Computed values

Q: What does PBEsol on HSE06 geometries give for Ge on Hf's site in HfZrO4 in Pc (polar orthorhombic phase, Hf and Zr in alternate (001) planes, charge +1, spin 1/2, about C1 symmetry, nucleus: Zr with 7 O at 2.01 to 2.39 Å, 2.39 Å from the atom with the most spin) (remark: the isotropic part is numerically unsure by about 3 MHz; the isotropic part lacks core polarization)?
A: The isotropic ⁹¹Zr hyperfine coupling a is 2.74 MHz.

Q: What does HSE06 hybrid DFT give for the (F$_{O}$–v$_{O}$) defect complex in monoclinic zirconia (charge 0, spin 1/2, on the O site with 4 Zr at a mean 2.21 Å and the O site with 3 Zr at a mean 2.09 Å, about C1 symmetry, nucleus: Zr with 6 O at 2.09 to 2.26 Å, 3.34 Å from the atom with the most spin) (remark: hardly checked against measurements for such a metal; much of the isotropic part may be the PAW potential's error; the isotropic part is numerically unsure by about 3 MHz; the orbital term is left out, and may be large; the isotropic part lacks core polarization)?
A: The isotropic ⁹¹Zr hyperfine coupling a is 23.3 MHz.